Computed values

compound & space group & theory & 2p orbital population per N atom (occupied states) & centroid of the occupied N 2p PDOS (E_VBM = 0) [eV] & 1s orbital population per H atom (occupied states) & centroid of the occupied H 1s PDOS (E_VBM = 0) [eV] & 3d orbital population per Zn atom (occupied states) & centroid of the occupied Zn 3d PDOS (E_VBM = 0) [eV] \\
\hline
C12H9Br3N2Zn & P-1 & r2SCAN+rVV10 & 3.6 & -4.92 & 0.7 & -5.94 & 10 & -5.31 \\